First-principles data

crystal & symmetry & method & volume [Å³/atom] \\
\hline
monoclinic CsPdTe & No. 14 & r2SCAN+rVV10 & 34.3 \\
rhombohedral CaRuF$_{6}$ & No. 148 & r2SCAN & 15.0 \\